* h-BN (space group P63/mmc), B on N's site next to O on N's site, at the measured lattice, charge 0, spin 1/2, about C1 symmetry, nucleus: B with 1 N at 1.42 Å, 1 O at 1.53 Å and 1 B at 1.55 Å, 1.55 Å from the atom with the most spin: HSE06 (remark: in a test radical the isotropic part was over 25% off the all-electron value) isotropic ¹¹B hyperfine coupling constant -9.77 MHz, ¹¹B anisotropic hyperfine constant b (A∥ = a + 2b) 9.93 MHz